Simulation summary

With DFT (LDA), we obtain for a neutral Ta interstitial in TaSTe (I-4m2) (24-atom cell) a density of states within about 0.4 eV of the Fermi level of 0.453 states/eV per atom. Calculations on beta-tin Si (I41/amd) with DFT-PBE yield a density of states within about 0.4 eV of the Fermi level of 0.357 states/eV per atom. Calculations on fcc scandium with DFT-PBE (remark: doubtful: the k-mesh, or the interpolation on it, may be too coarse) yield a density of states within about 0.4 eV of the Fermi level of 1.782 states/eV per atom. Calculations on a copper dopant on an iron site (CuFe) (8-fold site) in NiCo2Fe3 (P4/mmm) (doped with 16.7% copper and biaxially strained by -3% in the (001) plane) with revPBE yield a density of states within about 0.4 eV of the Fermi level of 0.914 states/eV per atom, a spin polarisation near the Fermi level of -61.83 %, a net spin moment of the cell of 21.72 μB and a largest spin moment on one atom of 2.805 μB. With PBEsol+SOC, we obtain for a boron dopant on a carbon site (BC) (site 2 of 2) in Ta2HfC3 (Immm) (16.7% B doping) a density of states within about 0.4 eV of the Fermi level of 0.287 states/eV per atom. With DFT-PBEsol, we obtain for a lead dopant on a gallium site (PbGa) in GaAlAsBi (R3m) (1 in every 7 substituted) a density of states within about 0.4 eV of the Fermi level of 0.156 states/eV per atom. With DFT (LDA), we obtain for a neutral Nb vacancy in Nb2MoN3 (Cmcm) (36-atom cell) a density of states within about 0.4 eV of the Fermi level of 0.264 states/eV per atom. With rev-vdW-DF2, we obtain for SnNbS3Se (P3m1) a density of states within about 0.4 eV of the Fermi level of 0.407 states/eV per atom.